Calculated properties

Calculations on a neutral H interstitial in TaNbO5 (space group Cc) (28-atom cell) with r2SCAN yield a net spin magnetization integrated over the cell of 1 μB and a largest single-site spin moment (m_max) of 0.351 μB.
Calculations on a selenium-on-copper substitution (SeCu) in spinel GeCu₂O₄ (1 out of 8) with r2SCAN (remark: not the ground state; doubtful: two programs disagree under PBEsol) yield a net spin magnetization integrated over the cell of 7 μB.